Computed values

[r²SCAN] Y₆C₄Te in Cmcm: bandgap calculated with spin–orbit coupling (SOC) = 0.00 eV
[r²SCAN] Ta₃VB₈ (tantalum vanadium boride) in P6/mmm: bulk modulus B = 290 GPa
[r2SCAN+rVV10] La₄AgSe₂S in P2/m: ε2^inter(3 eV) = 6.4, ε2^inter(5 eV) = 5.5
[r2SCAN+rVV10 shifted to the HSE06 gap] BaCa₂SnBr₈ (barium calcium tin bromide) in P2/m: 589 nm index of refraction with vibration direction nearly normal to (001) = 1.96, refractive index at 589 nm for light polarized at 8° to a = 1.97, index of refraction for b-polarized light (589 nm) = 1.98